Calculated properties

intermetallic BaLaCu₂Zn₂ (P3̄m1, No. 164); hybrid DFT (HSE06); lowest optical phonon at the zone centre (negative if imaginary): 42.22 cm⁻¹
Cd5OSe4 (I-4m2); M06-2X; calculated band gap: 3.7 eV
potassium manganese telluride (KMnTe₂) (I4̄m2, No. 119); optB88-vdW; density of states within about 0.2 eV of the Fermi level: 0.413 states/eV per atom; mean Fermi velocity: 3.887 10⁵ m/s; spin polarisation near the Fermi level: 99.98 %; largest spin moment on one atom: 3.769 μB
zirconium niobium rhenium sulfide (ZrNb₂ReS₈) (P3m1, No. 156), -1.6% equibiaxial strain in (0001); HISS; largest spin moment on one atom: 0.651 μB